With rev-vdW-DF2, we obtain for the band of the rock of CH3 bonded to C (mixed with the rock of CH3 bonded to N; C-C stretch of CH3 bonded to C; the highest in wavenumber of 3 such; 3 modes per cell) at the reacting site before the step O-H* + O-Hf(NEtMe)3* → (O)2Hf(NEtMe)2* + HNEtMe (earlier: Hf(NEtMe)4 binds at O-H and loses NEtMe as HNEtMe) on amorphous SiO2 with 4.1 OH per nm² (1.5 nm² cell) (remark: not checked against measurements; one small patch, and a learned potential made the glass) an out-of-plane IR intensity per cell of 2.4 km/mol.